DFT results

| Formula | Symmetry | System | Functional | Result |
|---|---|---|---|---|
| rhombohedral titanium(IV) telluride | #166 | - | mBEEF | DOS within ~0.2 eV of EF 0.401 states/eV per atom; mean Fermi speed 4.186 10⁵ m/s |
| monoclinic TaTi2Si3 | #10 | (100) surface, 5.6 Å film | r²SCAN+SOC | DOS within ~0.2 eV of EF 0.758 states/eV per atom |
| orthorhombic Ta6Cr5Mn | #71 | (001) surface, 19.4 Å film | r²SCAN+rVV10 | DOS within ~0.2 eV of EF 0.944 states/eV per atom |
| tetragonal Co3Si | #139 | (100) surface, 5.3 Å film | GGA-PBEsol | DOS within ~0.2 eV of EF 1.402 states/eV per atom; degree of spin polarisation around EF -65.73 %; maximum atom-resolved spin moment 1.752 Bohr magnetons |
| ScZr8 | - | slab model of the (10-10) surface, about 7 Å thick ({11-20} on the underlying hexagonal axes), with Ta for the outermost Zr | r²SCAN | DOS within ~0.2 eV of EF 1.814 states/eV per atom |
| tetragonal RhNiP | #129 | (100) surface, 5.2 Å film | GGA-PBEsol | DOS within ~0.2 eV of EF 0.566 states/eV per atom |
| rhombohedral Sc3C | #166 | (11-20) surface, 6.5 Å film | GGA-PBEsol | DOS within ~0.2 eV of EF 1.149 states/eV per atom |
| MgLaGa2Al | I-4m2 | (100) surface, 4.3 Å film | GGA-PBEsol | DOS within ~0.2 eV of EF 0.658 states/eV per atom |